Calculated properties

(-111)-oriented monoclinic HfO₂ after surface hydroxylation (2.3 × 10¹⁴ terminal and 2.3 × 10¹⁴ bridging OH groups/cm²), F atom (bonded to Ti, and to Hf of the surface; one of 2 alike) of intact adsorbed TiF4, at a coverage of 0.76/nm² / HSE06 ΔSCF on r2SCAN+rVV10 geometries (remark: not checked against measurements) / core-level F 1s binding-energy shift (relative to F bonded to Ti in gaseous TiF4) -2.38 eV
hydroxylated bixbyite In₂O₃(111) surface with 3.4 bridging OH groups per nm², F atom (in F5W; bonded to W; F-W 1.89 Å) of the adsorbed product of the step O-H* + WF6 → O-WF5* + HF, at a coverage of 0.56/nm² / HSE06 ΔSCF on r2SCAN+rVV10 geometries (remark: not checked against measurements; the product may have lower forms; less sure, as electrons probably drifted into a level that the hole pulls down) / core-level F 1s binding-energy shift (relative to F bonded to W in gaseous WF6) -3.78 eV
bare wurtzite ZnO(10-10), F atom (in F5W; bonded to W; F-W 1.83 Å; one of 3 alike) of the adsorbed product of the step WF6 → WF5* + F*, coverage 0.75 per nm² / r2SCAN ΔSCF on r2SCAN+rVV10 geometries (remark: not checked against measurements; the product may have lower forms; less sure, as electrons probably drifted into a level that the hole pulls down) / core-level F 1s binding-energy shift (relative to F bonded to W in gaseous WF6) -2.40 eV / final-state (screening) part of the F 1s shift (relative to F bonded to W in gaseous WF6) -1.69 eV
bare Ta(110), F atom (bonded to 3 Ta of the surface; one of 2 alike) of reacted NF3 (split into N (on Ta) and 3 × F (on Ta)), coverage 0.81 per nm² / r2SCAN ΔSCF on r2SCAN+rVV10 geometries (remark: not checked against measurements; other products may be lower) / core-level F 1s binding-energy shift (relative to F bonded to N in gaseous NF3, after adding the adsorbate-free surface's work function) -4.21 eV / initial-state part of the F 1s shift (relative to F bonded to N in gaseous NF3, after adding the adsorbate-free surface's work function) -0.62 eV / final-state (screening) part of the F 1s shift (relative to F bonded to N in gaseous NF3, after adding the adsorbate-free surface's work function) -3.59 eV
bare AlN(10-10) surface, F atom (in F4Mo; bonded to Mo) of reacted MoF6 (split into F4Mo (on Al and N) and 2 × F (on Al)), at a coverage of 1.08/nm² / PBEsol ΔSCF on r2SCAN+rVV10 geometries (remark: not checked against measurements; other products may be lower; less sure, as electrons probably drifted into a level that the hole pulls down) / core-level F 1s binding-energy shift (relative to F bonded to Mo in gaseous MoF6) -3.39 eV
Ge(100)(2×1) with 0.5 ML OH and 0.5 ML H paired on each dimer, with OH confined to one side of the row, F atom (in C5H2F6O2; bonded to C; one of 6 alike) of reacted hexafluoroacetylacetone (enol) (turned into C5H3F6O3 (with OH from the slab, on Ge)), at a coverage of 0.78/nm² / PBEsol ΔSCF on r2SCAN+rVV10 geometries (remark: not checked against measurements; other products may be lower) / core-level F 1s binding-energy shift (relative to F bonded to C in gaseous Hhfac, a mean over 6 such atoms) -2.04 eV
bare InP(110) surface, F atom (in F3S, which has no bond to the surface; bonded to S; F-S 1.58 Å; one of 2 alike) of reacted SF6 (split into F3S (with no bond to the surface), 2 × F (on In) and F (on P)), at a coverage of 0.68/nm² / r2SCAN ΔSCF on r2SCAN+rVV10 geometries (remark: not checked against measurements; other products may be lower; less sure, as electrons probably drifted into a level that the hole pulls down) / core-level F 1s binding-energy shift (relative to F bonded to S in gaseous SF6) -2.04 eV / final-state (screening) part of the F 1s shift (relative to F bonded to S in gaseous SF6) -2.29 eV
bare Si₀.₅Ge₀.₅(100) slab with surface dimers buckled in a p(2 × 2) pattern, F atom (bonded to Si of the surface) of reacted SiF4 (split into F3Si (on Ge) and F (on Si)), at a coverage of 0.82/nm² / HSE06 ΔSCF on r2SCAN+rVV10 geometries (remark: not checked against measurements; one random arrangement of the alloy; other products may be lower) / core-level F 1s binding-energy shift (relative to F bonded to Si in gaseous SiF4) -4.30 eV
hydroxyl-covered hexagonal La₂O₃(0001) bearing 10.0 OH groups per square nanometer, F atom (bonded to Mo, and to 2 La of the surface) of intact adsorbed MoF6, at a coverage of 0.83/nm² / PBEsol ΔSCF on r2SCAN+rVV10 geometries (remark: not checked against measurements; one of several forms of this termination; the surface is metastable, as it has a lower form; a bond of the surface opens; a little less sure, as it converged slowly) / core-level F 1s binding-energy shift (relative to F bonded to Mo in gaseous MoF6) -4.98 eV
Mo(110) (clean surface), F atom (bonded to 3 Mo of the surface; one of 2 alike) of reacted hexafluorobutadiene (split into C4F4 (on Mo) and 2 × F (on Mo)), at a coverage of 0.89/nm² / PBEsol ΔSCF on r2SCAN+rVV10 geometries (remark: not checked against measurements; other products may be lower) / core-level F 1s binding-energy shift (relative to F bonded to C in gaseous C4F6, a weighted mean over 6 such atoms, after adding the adsorbate-free surface's work function) -4.82 eV